First-principles data

LDA gives Pd2NiSi6 (Immm) a DOS within ~0.2 eV of EF of 0.295 states/eV per atom.